With DFT-PBEsol, we obtain for Fe5SiGe2 [I4/mmm] a mixing enthalpy with respect to Im-3m Fe5Si3 and Im-3m Fe5Ge3 of 13.70 meV/atom.